| formula | space group | functional | remark | formation energy [eV/atom] |
|---|---|---|---|---|
| Co3 Ga3 Hf1 Ni3 Zr2 | Imm2 | DFT-r2SCAN | doubtful | -0.51 |
| Ag1 Mg1 Sr2 | Amm2 | DFT-HSE06 | doubtful: it relaxed to a cell whose proportions differ from the given one's by over 8% | -0.14 |
| Cd1 Cu2 S4 Ti1 | I4̄2m | DFT (LDA) | - | -0.80 |
| Ba1 Bi1 O6 P1 | P312 | r2SCAN+D3(BJ) | - | -1.96 |
| Cd1 Mg1 Se2 | I4̄2d | DFT-HSE06 | - | -1.09 |
| Ag2 Au1 Rb1 S2 | C2/m | DFT-PBEsol | - | -0.42 |
| Au2As | Immm | DFT-PBEsol | - | 0.17 |
| Au4Sn3 | I4/mmm | BEEF-vdW | - | -0.05 |